{"compound": "Hg₄Ag₂B₂Se₃S₅", "space_group": "No. 1", "method": "PBEsol+D3(BJ)", "remark": "doubtful: it includes the strain energy of another functional's geometry", "ΔE_mix vs. Pmn21 AgHg₂BS₄ and Pmn21 AgHg₂BSe₄ [meV/atom]": -7.260}